{"formula": "hexagonal La2Ni3Ge", "sg": "No. 187", "xc": "DFT (r2SCAN)", "shear modulus [GPa]": 30, "Young's modulus [GPa]": 80}
{"formula": "rhombohedral HfTiC2", "sg": "No. 166", "xc": "DFT (r2SCAN)", "lowest plasma frequency of any direction [eV]": 3.74, "highest plasma frequency of any direction [eV]": 3.89, "plasma frequency along a [eV]": 3.74, "plasma frequency along b [eV]": 3.74, "plasma frequency along c [eV]": 3.89, "root-mean-square Fermi velocity [10⁵ m/s]": 7.12}
{"formula": "orthorhombic Ca2HfO4", "sg": "No. 55", "case": "Bi at the Hf position", "xc": "the study of a defect (r2SCAN, against HSE06's band edges, with one trapped carrier's self-interaction removed)", "defect's formation energy in mid-gap, under the growth that favours it [eV]": 0.42}
{"formula": "rhombohedral Sc5SbTe4(01-12) surface", "sg": "No. 166", "xc": "DFT (r2SCAN)", "work function [eV]": 3.75}
{"formula": "cubic Rb2LiScCl6", "sg": "No. 225", "xc": "r2SCAN+rVV10", "formation energy [eV/atom]": -2.43}
{"formula": "hexagonal Sc3Ir2In3", "sg": "No. 189", "xc": "r2SCAN+rVV10", "shear modulus [GPa]": 52, "Young's modulus [GPa]": 135}
{"formula": "monoclinic Mg2Si5N8(310) surface", "sg": "No. 9", "xc": "DFT (r2SCAN)", "surface energy [J/m2]": 2.31}
{"formula": "rhombohedral SnTe(11-20) surface", "xc": "DFT (r2SCAN)", "surface energy [J/m2]": 0.27}
{"formula": "beta-ZrSi", "case": "single silver impurity atom", "xc": "DFT (r2SCAN)", "heat of solution of Ag on Zr's site [eV]": 1.69, "heat of solution of Ag on Zr's site at saturation [eV]": 1.69, "change of volume by one atom of Ag on Zr's site [Å³]": 0.6, "binding energy of Ag on Zr's site with a vacancy [eV]": 0.35}
{"formula": "monoclinic BaTeO3", "sg": "No. 11", "xc": "HSE06+D3", "magnetic moment [μB/atom]": 0.00}
{"formula": "GaCrTeO6", "sg": "P42nm", "case": "(110) surface", "xc": "band alignment (HSE06, as a correction to r2SCAN+rVV10)", "limiting barrier from GaAs by HSE06 [eV]": -0.88, "barrier for holes from GaAs by HSE06 at the most stable face [eV]": 2.93, "barrier for electrons from GaAs by HSE06 at the most stable face [eV]": -0.88}
{"formula": "monoclinic TlNiS", "sg": "No. 14", "xc": "DFT (r2SCAN)", "density [g/cm³]": 7.61, "energy above competing phases [meV/atom]": 38, "cohesive energy [eV/atom]": 3.57, "states at Fermi level [per eV per atom]": 0.02}